{"formula": "bare GaP(110)", "case": "etch step (*P)2(*PH)GaCl → the surface without it + GaCl(g) (GaCl leaving; once the site has reacted with 1 HCl), 1.25 nm² cell", "xc": "rev-vdW-DF2//r²SCAN+rVV10", "remark": "not checked against measurements; a spin crossing wasn't calculated; it's only for a move to another site; the saddle may be that of another motion", "max_(i<j) (Ej − Ei) along the reaction path, including desorption [eV]": 2.69}
{"formula": "m-HfO2", "case": "Mg-on-Hf substitution neighboring a S-on-O substitution, charge -2, on the O site with 3 Hf at 2.04 to 2.14 Å, atom: Hf with 6 O at 2.04 to 2.27 Å and 1 S at 2.49 Å, 2.5 Å from the defect", "xc": "r²SCAN ΔSCF", "remark": "such values missed their lab check, which had only other elements; the frozen core may make Hf's shifts 10 to 20% too large", "Hf 4f core-level binding energy shift from the defect-free crystal [eV]": -0.64, "initial-state component of the hafnium 4f XPS chemical shift, referenced to the defect-free host [eV]": -0.48, "final-state contribution to the Hf 4f core-level shift relative to the perfect crystal [eV]": -0.16}
{"formula": "C", "sg": "Fd-3m", "case": "O on C's site next to Sn on C's site, charge -1, spin 1/2, about C1 symmetry, nucleus: C with 4 C at 1.52 to 1.55 Å, 2.28 Å from the atom with the most spin", "xc": "r²SCAN on HSE06 geometries", "N↑ − N↓ in the atom's Voronoi cell [electrons]": 0.046}
{"formula": "amorphous mixed oxide of indium, gallium and zinc in the atomic proportions 5:1:3", "case": "O atom (of a hydroxyl; neighbours In at 2.10 Å (which has 5 O), In at 2.23 Å (6 O); H at 0.969 Å; 0.97 Å from the defect) at interstitial H (charge -1; as a hydroxyl; nearest metals In at 2.5 Å, In at 2.6 Å, In at 2.6 Å, Ga at 2.7 Å and Zn at 3.0 Å)", "xc": "HSE06 ΔSCF on r²SCAN geometries", "remark": "a learned potential made the glass; it may ionize in a larger cell; metals trap two of the electrons, and in HSE06 such forms are almost never as stable as charge +1; without the cell's charged background, about 0.2 eV higher per unit of positive charge", "ΔBE(O 1s) relative to the O mean in the defect-free film [eV]": 1.68}
{"formula": "reaction Mo(CH2CHCH2)Cp(CO)2* + O* → Mo(CH2CHCH)Cp(CO)2* + OH* on Mo(110) precovered with 4.6 O per nm²", "case": "1.75 nm² cell", "xc": "rev-vdW-DF2", "C-H bond length in the transition state (breaking bond) [Å]": 1.54, "H–O distance in the transition state, forming bond [Å]": 1.17, "rigid-slab imaginary frequency at the first-order saddle point, given as a positive number [cm⁻¹]": 1220, "net QTAIM charge on the adsorbate in the transition state [e]": -3.45, "ZPVE correction to the forward barrier height [eV]": -0.14}
{"formula": "amorphous mixed oxide of indium, gallium and zinc in the atomic proportions 1:1:4", "case": "17 non-hydroxyl O atoms (those within 4 Å of the defect) at an O vacancy holding two H (charge +2; as one H on metal and a hydroxyl; the missing O was bonded to 2 In and 2 Zn; nearest metals In at 1.9 Å, Zn at 2.1 Å, Zn at 2.2 Å, Ga at 3.1 Å and In at 3.2 Å)", "xc": "r2SCAN meta-GGA", "remark": "not checked against measurements; a learned potential made the glass; without the cell's charged background, about 0.2 eV higher per unit of positive charge", "mean initial-state O 1s core-level shift (CLS) in binding energy vs. the same atoms without the defect [eV]": 0.18}
{"formula": "zincblende GaSb", "sg": "F-43m", "case": "Y-on-Ga substitution, neutral, Y relaxed off the site, like an interstitial beside a vacancy", "xc": "r2SCAN meta-GGA", "Y–Sb distance for the 3 nearest Sb atoms among the neighbors of Y and of its initial site [Å]": 2.95, "spring constant for stretching between yttrium and each of the 3 closest antimony atoms adjacent to it or to its initial position [eV/Å²]": 4.7, "Y–Ga distance for the 3 nearest Ga atoms among the neighbors of Y and of its initial site [Å]": 3.01, "spring constant for stretching between yttrium and each of the 3 closest gallium atoms adjacent to it or to its initial position [eV/Å²]": 2.6, "yttrium–antimony separation for the 4th to 6th nearest Sb atoms in the combined coordination environment of Y and its original site [Å]": 3.30, "longitudinal spring constant between yttrium and its 4th through 6th nearest antimony atoms among the neighbors of its relaxed and initial positions [eV/Å²]": 1.3}
{"formula": "Fe_4 on O-terminated TiN(111), O filling every site of the next N layer", "case": "lowest heaped or upright form", "xc": "r²SCAN+rVV10", "remark": "an idealized termination", "min. d(Fe–Fe), intracluster [Å]": 2.35, "shortest bond length to surface O [Å]": 2.04, "Q_Bader of the cluster [e]": 2.45, "Hirshfeld net spin population N↑ − N↓ of the cluster [Bohr magnetons]": 12.8, "cluster adhesion energy referenced to the unrelaxed gas-phase cluster in its supported shape (positive means bound) [eV]": 4.98}
{"formula": "amorphous Al2O3 on amorphous InGa3Zn2O8", "case": "O atom (bonded to 1 Ga at 1.95 Å, 1 W at 1.96 Å and 1 Zn at 2.00 Å; bonded to the added W; 1.6 Å into the amorphous InGa3Zn2O8 from the interface) at W on Ga's site with added H (charge +4; 2.5 Å into the amorphous InGa3Zn2O8 from the interface) in a stack", "xc": "r²SCAN ΔSCF on HSE06 geometries", "remark": "atoms' shifts narrowly missed their lab check; one small model of the interface; includes a wider rearrangement of the stack; an unsure alignment; a lower structure may be missing", "change in the same atom's O 1s binding energy on introducing the defect [eV]": 1.05}
{"formula": "non-crystalline In-Zn oxide of metal composition In:Zn = 5:1", "case": "In atom (bonded to 6 O at 2.07 to 2.31 Å), defect-free, quenched sample 3", "xc": "r²SCAN with semicore states", "remark": "such values missed their lab check, which had only other elements; a learned potential made the glass", "¹¹⁵In C_Q [MHz]": -242}
{"formula": "gas-phase dissociation TiPh(OMe)3 → TiPh(OMe)2 + OCH3", "xc": "ωB97M-V//ωB97X-D3(BJ)", "remark": "not checked against measurements", "bond dissociation energy (BDE) at 0 K [eV]": 4.12}
{"formula": "the gas-phase dissociation Co(CO)(NO)(NCMe)⁻ (rearranged) → Co(CO)(NCMe) + NO⁻", "case": "NCMe: acetonitrile", "xc": "ωB97M-V//ωB97X-D3(BJ)", "remark": "not checked against measurements; the double hybrid and the other functionals disagree; the ion may have a lower form; spin-contaminated", "E_diss at 0 K [eV]": 2.33}
{"formula": "free-standing (100) slab of antipolar orthorhombic (Pbca) Hf0.5Zr0.5O2 with 6 cation layers", "case": "indexed on a 10.0 × 5.2 × 5.1 Å cell, Hf and Zr in alternate planes, with 1 × (O replaced by 2 Cl) on each face per 27 Å² cell", "xc": "r²SCAN on r²SCAN+rVV10 geometries", "remark": "not checked against measurements", "surface energy (mean of both faces, relative to the crystal and free HCl and H2O at 0 K) [J/m^2]": 1.12, "formation energy relative to bulk monoclinic P21/c and gas-phase HCl and H2O at 0 K [meV per cation]": 350.8, "energy of the parent bulk crystal relative to the bulk monoclinic (P21/c) phase [meV per cation]": 40.9, "magnitude of the vacuum potential step across the slab [eV]": 0.00}
{"formula": "non-crystalline In-Ga oxide of metal composition In:Ga = 1:1", "case": "O atom (bonded to 3 In and 1 Ga; to 2 In and 1 Ga without the defect; 3.29 Å from the defect) at interstitial H (charge +1; as a hydroxyl; nearest metals Ga at 2.3 Å, Ga at 2.5 Å, In at 2.7 Å, In at 2.8 Å and Ga at 3.3 Å)", "xc": "LAK on r²SCAN geometries", "remark": "such values missed their lab check; a learned potential made the glass; includes a lasting rearrangement of the glass", "C_Q (e²qQ/h) of ¹⁷O [MHz]": 1.88}
{"formula": "gas-phase dissociative electron attachment e⁻ + Mo(CO)5(NMe3) → Mo(CO)4(NMe3)⁻ + CO", "xc": "B2GP-PLYP-D3(BJ)//ωB97X-D3(BJ)", "remark": "not checked against measurements", "thermochemical reaction threshold ΔE(0 K) [eV]": 0.47}
{"formula": "gaseous SnCl2(NEt2)", "case": "name: dichloro(diethylamido)tin", "xc": "binary-encounter-Bethe (BEB) theory on G0W0 levels//ωB97X-D3(BJ)", "remark": "this method missed its lab check", "maximum total electron ionization cross section σ_max [Å²]": 25.4}
{"formula": "β-Si3N4(10-10) with 4.5 NH2 and 4.5 NH per nm²", "case": "etch step (*N)3SiF + HF(g) + NH3(g) → (*N)2SiF2 + *NH + NH3(g) (HF breaking the Si-N back bond, with NH3 as the proton's relay), 1.32 nm² cell", "xc": "rev-vdW-DF2//r²SCAN+rVV10", "remark": "not checked against measurements; a better way to the gas may need less", "E_des of the gaseous product [eV]": 0.43}
{"formula": "(101)-oriented alpha-cristobalite SiO2 with 4.9 Q3 Si-OH surface sites per nm²", "case": "band of the O-H stretch of OH bonded to Hf (the highest in wavenumber of 3 such; one mode per cell) at the reacting site before the step Hf-O-H* + InMe3 → Hf-O-InMe2* + CH4 (earlier: HfCl4 binds at O-H and loses Cl as HCl, then H2O replaces the grafted group's Cl with OH, releasing HCl (three times)), 1.6 nm² cell", "xc": "rev-vdW-DF2", "remark": "such values missed their lab check in r2SCAN+rVV10", "vibrational frequency in the harmonic approximation [cm⁻¹]": 3804}
{"formula": "wurtzite GaN", "case": "As-on-N substitution neighboring a Ca-on-Ga substitution, charge +2, spin 1/2, about C1 symmetry, nucleus: Ga with 3 N at 1.90 to 1.94 Å and 1 As at 2.38 Å, 2.38 Å from the atom with the most spin", "xc": "HSE06 hybrid DFT", "remark": "the isotropic part lacks core polarization", "smallest-magnitude principal value of the ⁶⁹Ga hyperfine tensor [MHz]": -25.4, "intermediate-magnitude principal value of the ⁶⁹Ga hyperfine tensor [MHz]": -25.7, "⁶⁹Ga A-tensor eigenvalue of largest magnitude [MHz]": 27.1}
{"formula": "amorphous mixed oxide of indium, gallium and zinc in the atomic proportions 1:3:2", "case": "O atom (neighbours Ga at 1.88 Å (which has 3 O), Ga at 1.88 Å (5 O), In at 2.13 Å (5 O); 3.28 Å from the defect) at an O vacancy holding one H (charge 0; as H on metal; the missing O was bonded to 2 Ga and 1 Zn; nearest metals Ga at 2.0 Å, Zn at 2.0 Å, Ga at 2.1 Å, Ga at 3.4 Å and Zn at 3.9 Å)", "xc": "HSE06 on r²SCAN geometries", "remark": "not checked against measurements; a learned potential made the glass; this form is never the stable one in HSE06", "¹⁷O Fermi contact term [MHz]": -70.1, "¹⁷O HFC tensor principal value of least magnitude [MHz]": -60.7, "¹⁷O HFC tensor principal value of intermediate magnitude [MHz]": -61.4, "largest-magnitude ¹⁷O A-tensor principal component [MHz]": -88.1}
{"formula": "borophosphosilicate glass with a 3:2:14 molar ratio of boron to phosphorus to silicon (model composition Si28B6P4O75)", "case": "reaction Si-O + CH3OH → Si-OCH3 + H-O of one molecule with one Si-O bond, at one 1.61 Å bond picked as typical, with the attacked Si bonded to 4 O, and the leaving O to 2 Si at an angle of 137° to the bond", "xc": "transition-state theory on r²SCAN+rVV10", "remark": "not checked against measurements; the glass is a bond-switching model; the highest of 2 saddles; no tunnelling or back reaction", "common logarithm of the preexponential factor A in s⁻¹ (T = 25 °C, zero-point contribution included)": 14.2, "log₁₀ k (k in s⁻¹, from the reactant complex, 400 °C)": 1.5, "log₁₀ of the pseudo-first-order rate constant per bond in s⁻¹, in equilibrium with gas at 1 bar and 400 °C": -9.5, "common logarithm of the preexponential factor A in s⁻¹ (T = 400 °C, zero-point contribution included)": 13.4, "log₁₀ k (k in s⁻¹, from the reactant complex, 900 °C)": 6.3, "log₁₀ of the pseudo-first-order rate constant per bond in s⁻¹, in equilibrium with gas at 1 bar and 900 °C": -3.8}
{"formula": "clean, distorted cubic TaN(100) surface", "case": "N atom (bonded to N, and to 2 Ta of the surface) of intact adsorbed N2, coverage 0.65 per nm²", "xc": "r²SCAN ΔSCF on r²SCAN+rVV10 geometries", "remark": "not checked against measurements; the thin slab distorts; the surface is metastable, as it has a lower form; the slab is probably too thin, so it may be 0.4 eV off", "N 1s XPS BE shift (ref. N bonded to N in N2 gas, adsorbate-free surface WF added) [eV]": -7.81, "initial-state component of the N 1s binding-energy shift with respect to N bonded to one other N in the free N2 molecule (vacuum-referenced by adding the adsorbate-free surface's work function) [eV]": -1.08, "screening contribution to the N 1s binding energy shift vs. N bonded to N in gaseous N2 (adsorbate-free surface work function added) [eV]": -6.73}
{"formula": "bare InP(110)", "case": "C atom (in CH3; bonded to 3 H, and to In of the surface) of the adsorbed product of the step AlMe3 → AlMe2* + Me*, coverage 0.68 per nm²", "xc": "r²SCAN ΔSCF on r²SCAN+rVV10 geometries", "remark": "not checked against measurements; the product may have lower forms", "C 1s XPS chemical shift vs. gas-phase Al(CH3)3 (its C bonded to 3 H and Al) [eV]": -1.62, "initial-state component of the C 1s chemical shift with respect to C with one Al and 3 H neighbours in trimethylaluminium vapour [eV]": 0.66, "final-state relaxation contribution to the C 1s BE shift with respect to the C atom bonded to 3 H and Al in the gas-phase trimethylaluminium molecule [eV]": -2.28}
{"formula": "amorphous mixed oxide of indium, gallium and zinc in the atomic proportions 5:1:6", "case": "O atom (bonded to 2 In and 2 Zn; 3.07 Å from the defect) at an O vacancy with one H 2.5 Å away (charge -1; as H on metal; the missing O was bonded to 2 In and 2 Zn; the metals nearest to the vacant site are In at 1.6 Å, In at 1.9 Å, In at 2.5 Å, Zn at 2.5 Å and Zn at 2.8 Å)", "xc": "HSE06 on r²SCAN geometries", "remark": "such values missed their lab check; a learned potential made the glass; it may ionize in a larger cell; metals trap two of the electrons, and in HSE06 such forms are almost never as stable as charge +1; includes a lasting rearrangement of the glass; the sign means little, as η is near 1", "C_Q (e²qQ/h) of ¹⁷O [MHz]": -2.87}